Simulation summary

Crystal, Space group, Theory, Wavenumber of the most intense infrared band [cm⁻¹], Intensity of the strongest IR band [km/mol], Infrared intensity sum [km/mol], Maximum polar LO phonon wavenumber [cm⁻¹]
Bi2Te2S, R3m, r2SCAN+rVV10 and r2SCAN, 64, 1975, 3867, 216
beta′-molybdic oxide, -, r²SCAN, 73, 2832, 8895, 1013
BaGe₂P₂, P4₂mc, r²SCAN, 339, 329, 1758, 369
NbVO4, I41md, PBEsol+U, 81, 2432, 10818, 749
maricite-type sodium iron phosphate, -, r2SCAN+U and HSE06, 1034, 942, 4344, 1150
lithium gallium oxide (LiGaO₂), Pna2₁, r²SCAN, 522, 388, 2051, 777
phenacite-type germanium(IV) nitride, -, r²SCAN, 761, 3966, 7284, 931
CdCN3H6I3, Cc, r2SCAN+rVV10 and r2SCAN, 1682, 878, 7545, 3642
Zn₂VN₃ (zinc vanadium nitride), Cmc2₁, r²SCAN, 727, 2373, 8595, 872
Ag₂HgGeTe₂S₂, C2, r2SCAN+rVV10 and r2SCAN, 366, 489, 1941, 382
SrCuTeF, P4/nmm, r²SCAN, 266, 361, 933, 353
indium monoselenide (InSe), Pnnm, r2SCAN+rVV10 and r2SCAN, 146, 189, 501, 205